{"formula": "Si(100)-(2×1), with one OH and one H on each dimer, and every OH on the same side of the row versus amorphous SiO2 with 4.1 OH per nm²", "case": "initial uptake of bis(cyclopentadienyl)ruthenium with no inhibitor, precursor at 10 Pa", "xc": "transition-state theory on r2SCAN+rVV10 (no better than guessing on published processes)", "remark": "this method missed its lab check on sticking probabilities; first steps on ideal surfaces, not a film's selectivity; one patch of a glass that a learned potential made; the slab has a lower form; this approach missed its lab check on selectivity; uptake on hydroxylated Si may be too high", "log10 of the adsorption rate ratio hydroxylated Si/SiO2 at 150 °C": -2.9, "log10 of the adsorption rate ratio hydroxylated Si/SiO2 at 250 °C": -2.5, "log10 of the adsorption rate ratio hydroxylated Si/SiO2 at 350 °C": -2.7}